SnHgCu$_2$Se$_2$Te$_2$ (space group Fmm2, #42) by GGA-PBEsol → lowest optical phonon at the zone centre (negative if imaginary) 33.59 cm⁻¹, mean lattice thermal conductivity at 300 K 2.118 W/(m K), mean lattice thermal conductivity at 300 K with a single isotope of each element 2.129 W/(m K)
Sn$_4$Ge$_7$Si (space group P3m1, #156), ε$_{biax}$ = -3% in the (0001) plane, all other strains zero by HSE → computed band gap 0.00 eV
BiPtTe (space group Pmn2$_1$, #31), uniaxially strained by +2.4% along [001] by MVS → computed band gap 0.00 eV [observed: unstrained BiPtTe (pyrite type): band gap = 0 eV (a metal, no gap)]
BiScKCsTe$_4$ (space group P2/m, #10) by GGA-PBEsol → hole mass (harmonic mean over directions) 0.545 m_e, shear modulus (Hill average) 16.75 GPa, Young's modulus (Hill average) 42.37 GPa, highest zone-centre vibration of the computed cell 203.3 cm⁻¹, energy of mixing from K2ScBiTe4 and Cs2ScBiTe4 in the P2/m structure 1.159 meV/atom, Poisson's ratio (Hill average) 0.265
W2TiSe4Te2 (space group P3m1) by rVV10 → density of states within about 0.2 eV of the Fermi level 0.423 states/eV per atom
ordered In$_{0.4}$Ga$_{0.4}$Al$_{0.2}$P (space group Imm2, #44) by GW (G₀W₀@HSE06) → computed band gap 2.18 eV
Al$_9$Nb$_2$Ti (space group Fmmm, #69) by PET-MAD-S 1.6 (machine-learned potential) → transverse speed of sound in a polycrystal 4.744 km/s, elastic Debye temperature 621.3 K
C$_4$Nb$_5$Mo$_3$ (space group Cm, #8) by PET-MAD-S 1.6 (machine-learned potential) → transverse speed of sound in a polycrystal 3.405 km/s, elastic Debye temperature 476.7 K
Ti$_2$NbHfC$_4$ (space group Cmmm, #65) by HSE (remark: doubtful: it includes the strain energy of another functional's geometry) → formation energy -0.94 eV/atom
InGa5BAs7 (space group R3m), -3% uniaxial strain along [0001] by HISS → computed band gap 0.44 eV
Ti2HfZn3 (space group P4/mmm) by r²SCAN → volume 16.0 Å³/atom
vanadium digermanide (space group I4/mmm, #139) by GGA-PBEsol → lowest optical phonon at the zone centre (negative if imaginary) 171.2 cm⁻¹
AlGa$_2$NP$_2$ (space group I-4m2, #119), uniaxially strained by +1.5% along [001] by DFT-LDA → computed band gap 0.50 eV
ordered Ba$_{0.5}$Ca$_{0.5}$I$_{0.25}$Br$_{1.75}$ (space group Cm, #8) by HSE06+D3(BJ) → lowest optical phonon at the zone centre (negative if imaginary) 14.97 cm⁻¹
HgCu$_2$SiSTe$_2$Se (space group Cm, #8) by r2SCAN+rVV10 → computed band gap 0.24 eV
Al$_2$CuRh (space group P6$_3$mc, #186) by HSE → formation energy -0.67 eV/atom